| Crystal | Symmetry | Functional | Angle of spin canting [°] | Weak FM moment per magnetic site [Bohr magnetons] |
|---|---|---|---|---|
| R-MnO2 | - | r2SCAN+U with spin-orbit coupling | 0.04 | 0.002 |
| MnPoO3 | Pnma | r2SCAN+U with spin-orbit coupling | 1.72 | 0.144 |